Task: estimate the r2SCAN on HSE06 geometries result for Ga on Si's site next to a vacancy of C in 4H-SiC [P63mc] (4H polytype, charge 0, spin 1/2, on the hexagonal site of Si and the quasi-cubic site of C, about Cs symmetry).
Answer: net spin on all the C atoms 0.26 electrons, net spin on all the Ga atoms 0.01 electrons and net spin on all the Si atoms 0.73 electrons